fluorinated wurtzite ZnO(10-10), with 11.9 F per nm², surface Zn atom (bonded to 3 F and O, and to O of the adsorbate; 1.2 Å below the adsorbate-free surface's top heavy atom) beside intact adsorbed HCOOH, coverage 0.75 per nm²
functional: r2SCAN on r2SCAN+rVV10 geometries
remark: the surface is metastable, as it has a lower form; at best metastable, as a reacted form is lower
Bader charge of Zn (ground state): 1.46 e
Bader charge of Zn (with the core hole, counting its charge): 2.08 e